Simulation summary

SevenNet-0 (machine-learned potential) run on IrTi (space group Pm-3m) (remark: doubtful: the cell is unstable against strain in DFT) finished: elastic modulus C11 = 215.0 GPa, elastic modulus C12 = 231.2 GPa, elastic modulus C44 = 68.33 GPa
PET-OMAD-S (machine-learned potential) run on InBN2 (space group #156) (remark: doubtful: the cell is unstable against strain in DFT) finished: elastic modulus C11 = 97.77 GPa, elastic modulus C12 = 248.5 GPa, elastic modulus C13 = 110.1 GPa, elastic modulus C33 = 547.2 GPa, elastic modulus C44 = 62.77 GPa
PET-OMAD-S (machine-learned potential) run on YGa2Al3N6 (space group #156) finished: elastic modulus C11 = 285.7 GPa, elastic modulus C12 = 109.0 GPa, elastic modulus C13 = 97.90 GPa, elastic modulus C33 = 310.6 GPa, elastic modulus C44 = -349.8 GPa
PET-OMAD-S+D3(BJ) (machine-learned potential) run on Ca4PI5 (space group #139) finished: elastic modulus C11 = 75.88 GPa, elastic modulus C12 = 8.06 GPa, elastic modulus C13 = 3.02 GPa, elastic modulus C33 = 34.06 GPa, elastic modulus C44 = -4.11 GPa
PET-OMAD-S (machine-learned potential) run on tetragonal BaC2 (space group I4/mmm) (remark: doubtful: the cell is unstable against strain in DFT) finished: elastic modulus C11 = 74.26 GPa, elastic modulus C12 = 30.76 GPa, elastic modulus C13 = 12.08 GPa, elastic modulus C33 = 143.4 GPa, elastic modulus C44 = -10.33 GPa
PET-OMat-S (machine-learned potential) run on ZnIrP2 (space group #160) finished: elastic modulus C11 = 125.0 GPa, elastic modulus C12 = 110.8 GPa, elastic modulus C13 = 74.62 GPa, elastic modulus C33 = 119.1 GPa, elastic modulus C44 = -0.54 GPa
MACE-MPA-0 (machine-learned potential) run on AgCu4In (space group P-6m2) finished: elastic modulus C11 = 66.68 GPa, elastic modulus C12 = 207.5 GPa, elastic modulus C13 = 43.20 GPa, elastic modulus C33 = 220.3 GPa, elastic modulus C44 = 7.96 GPa
PBEsol+D3 run on Au2O in the cuprite structure finished: elastic modulus C11 = 117.0 GPa, elastic modulus C12 = 123.5 GPa, elastic modulus C44 = -3.68 GPa
MACE-MPA-0 (machine-learned potential) run on delafossite AuAlO2 (space group #166) finished: elastic modulus C11 = 316.1 GPa, elastic modulus C12 = 113.1 GPa, elastic modulus C13 = 67.20 GPa, elastic modulus C33 = 234.3 GPa, elastic modulus C44 = -72.43 GPa
EAM (force field) run on Pt2AgCu (space group #225) finished: elastic modulus C11 = 84.44 GPa, elastic modulus C12 = 155.1 GPa, elastic modulus C44 = 53.36 GPa
DFT-PBE run on cubic Ag2O finished: elastic modulus C11 = 73.70 GPa, elastic modulus C12 = 73.58 GPa, elastic modulus C44 = -3.07 GPa
DFT-PBEsol run on CaZnO2 (space group #115) (remark: doubtful: the cell is unstable against strain in DFT) finished: elastic modulus C11 = 166.8 GPa, elastic modulus C12 = 186.7 GPa, elastic modulus C13 = 76.70 GPa, elastic modulus C33 = 55.81 GPa, elastic modulus C44 = 20.27 GPa
DFT-PBEsol run on Fe2CoNi (space group #123) (remark: doubtful: the cell is unstable against strain in DFT) finished: elastic modulus C11 = 211.4 GPa, elastic modulus C12 = 240.2 GPa, elastic modulus C13 = 189.5 GPa, elastic modulus C33 = 255.9 GPa, elastic modulus C44 = 119.0 GPa
PET-OMAD-S (machine-learned potential) run on Li4BN2Cl (space group #123) finished: elastic modulus C11 = 72.79 GPa, elastic modulus C12 = 34.67 GPa, elastic modulus C13 = -0.10 GPa, elastic modulus C33 = 0.36 GPa, elastic modulus C44 = 0.03 GPa
SevenNet-l3i5+D3(BJ) (machine-learned potential) run on Mg2PI (space group #160) finished: elastic modulus C11 = 63.65 GPa, elastic modulus C12 = 38.37 GPa, elastic modulus C13 = 17.94 GPa, elastic modulus C33 = 59.25 GPa, elastic modulus C44 = -0.80 GPa
DFT-PBE run on body-centered cubic Ti (remark: doubtful: the cell is unstable against strain in DFT) finished: elastic modulus C11 = 91.70 GPa, elastic modulus C12 = 114.1 GPa, elastic modulus C44 = 41.23 GPa